r²SCAN gives Mn3Fe2Co2 in R3m (+1% biaxial strain in the (0001) plane, other dimensions held) an average distance from each atom to its closest neighbor of 2.406 Å, a shortest Fe–neighbor distance in the first coordination shell of 2.381 Å and a longest center-to-vertex distance in the Fe coordination polyhedron of 2.493 Å.
r²SCAN predicts that NbAs in I41md (on the lattice of NbP) has an average distance from each atom to its closest neighbor of 2.541 Å and an average As-site bond length (6 nearest neighbors) of 2.542 Å.